CuGaBr4 [P-42c]; DFT-HSE06; E_form -0.84 eV/atom
BaAgP [P63/mmc]; DFT-PBEsol; crystal density 6.11 g/cm3; DOS at the Fermi level 0.02 per eV per atom